{"compound": "Sn occupying Si sites at the (211) twin boundary of C11b WSi2", "system": "one impurity atom per 0.85 nm²", "method": "RPBE", "remark": "not checked against measurements", "segregation energy at the most stable site, relative to a substitutional site in bulk WSi2 (negative = favorable segregation) [eV]": -1.12}
{"compound": "GaN", "system": "germanium atom occupying a gallium lattice site neighboring an iron atom occupying a gallium lattice site, charge 0, spin 2, about C1 symmetry, nucleus: Ga with 4 N at 1.92 to 1.96 Å, 3.15 Å from the atom with the most spin, the lower in isotropic coupling's size of 2 such", "method": "DD-PBE0 on HSE06 geometries", "⁶⁹Ga quadrupole coupling constant [MHz]": -8.91, "atomic spin population (Voronoi partitioning) [electrons]": 0.009}
{"compound": "amorphous 1:1:2 indium-gallium-zinc oxide", "system": "In atom (bonded to 6 O; 3.97 Å from the defect) at interstitial H (charge -1; as H on metal; nearest metals Zn at 1.7 Å, Zn at 1.8 Å, Zn at 2.8 Å, Zn at 3.0 Å and In at 3.0 Å)", "method": "HSE06 on r²SCAN geometries", "remark": "such values missed their lab check, which had only other elements; a learned potential made the glass; usually not the lowest form at this charge", "QCC C_Q for In-115 [MHz]": 263}
{"compound": "AlN", "system": "iron interstitial defect, orientation-averaged, net charge +3 e, 1 unpaired e⁻, free-carrier scattering not included", "method": "PBEsol (partly with r²SCAN force constants) + T-matrix and Boltzmann transport", "remark": "the same calculation in r2SCAN missed its lab check on dopants that give free carriers; the defect's scattering is probably a little low; leaves out scattering by the defect's spin or reorientation", "defect concentration giving Δκ_L/κ_L,0 = −10% at 300 K [cm⁻³]": 5.6e+18, "defect concentration giving Δκ_L/κ_L,0 = −50% at 300 K [cm⁻³]": 7.1e+19}
{"compound": "layered hexagonal (held flat) GaN with In on 16.7% of the cation sites", "system": "clamped to the wurtzite phase's (0001) plane at -1% biaxial strain, one quasi-random Ga40In8N48 cell", "method": "HSE06 on r²SCAN+rVV10 geometries", "remark": "this method missed its lab check", "calculated band gap (counting any defect levels) [eV]": 2.89}
{"compound": "hydroxylated (001) surface of anatase TiO2 with 4.7 terminal OH groups per nm²", "system": "F atom (bonded to Mo; F-Mo 1.84 Å; one of 2 alike) of intact adsorbed MoF6, surface coverage 0.78 nm⁻²", "method": "HSE06 ΔSCF on r²SCAN+rVV10 geometries", "remark": "its lab check passed, but had no case like this; the real surface's full reconstruction is left out; at best metastable, as a reacted form is lower; less sure, as electrons probably drifted into a level that the hole pulls down", "F 1s core-level binding energy (CLBE, from the surface's pre-adsorption vacuum level, aligned to one measured peak) [eV]": 690.61}
{"compound": "an N vacancy with added O near the interface of Si3N4 on the polar faces of GaN", "system": "1.4 Å into the GaN from interface 1, the Ga face, (0001), of GaN against Si3N4", "method": "HISS", "remark": "one site in one model; one charge is only metastable; the same calculation in HSE06 missed its lab check", "energy of the +1/-1 transition level relative to the valence-band edge of GaN [eV]": 4.22}
{"compound": "ordered AlSb0.125As0.875", "space_group": "F-43m", "system": "tin atom occupying an arsenic lattice site, ordered-alloy host, Wyckoff position 24g, coordinated by 4 Al atoms (mean bond length 2.47 Å)", "method": "DD-RSH-CAM", "remark": "this method missed its lab check on levels", "emission FWHM at 300 K for electron capture in charge state 0 [eV]": 0.30}
{"compound": "amorphous Ga-Zn oxide (Ga:Zn = 1:1)", "system": "Zn atom (bonded to 4 O; 3.49 Å from the defect) at an O vacancy (charge +2; the missing O was bonded to 1 Ga and 3 Zn; nearest metals Ga at 2.2 Å, Zn at 2.7 Å, Zn at 2.8 Å, Zn at 2.8 Å and Zn at 3.1 Å)", "method": "r2SCAN", "remark": "not checked against measurements; a learned potential made the glass; includes a lasting rearrangement of the glass; without the cell's charged background, about 0.2 eV higher per unit of positive charge; with the core hole its sign may differ", "ΔE_B(Zn 1s, initial state) with respect to the pristine-film Zn average [eV]": -0.18, "initial-state Zn 1s core-level binding energy shift relative to the same atom in the defect-free structure [eV]": 0.43}
{"compound": "B1-phase AlN with Li occupying 8.33% and Ti occupying 16.7% of cation sites", "system": "σ = 0, single SQS configuration, Al36Ti8Li4N48", "method": "HSE06 on r²SCAN+rVV10 geometries", "remark": "not checked against measurements", "ΔE_VBM with respect to the wurtzite phase (aligned at anion sites) [eV]": -0.45, "E_CBM − E_CBM(wurtzite), aligned at the anions [eV]": -0.57}
{"compound": "bimolecular gas-phase exchange In(CH3)3 + SnCl4 → In(CH3)2Cl + Sn(CH3)Cl3", "method": "PBE0-D3(BJ)//ωB97X-D3(BJ)", "remark": "not checked against measurements", "activation enthalpy at 298 K relative to the separated reactants on the singlet surface [kJ mol⁻¹]": 6.5}
{"compound": "α-cristobalite SiO2(101) slab with single (Q3) silanols at a coverage of 4.9 nm⁻²", "system": "surface O atom (bonded to Si, and to Bi of the adsorbate; 0.4 Å below the adsorbate-free surface's top heavy atom) beside the adsorbed product of the step O-BiCl2* + Sb(SiMe3)3 → O-BiCl(Sb(SiMe3)2)* + SiMe3Cl (earlier: BiCl3 binds at O-H and loses Cl as HCl), surface coverage 0.61 nm⁻²", "method": "r²SCAN ΔSCF on r²SCAN+rVV10 geometries", "remark": "its lab check passed, but had no case like this; the product may have lower forms", "initial-state contribution to the O 1s core-level shift relative to the substrate peak [eV]": -0.66}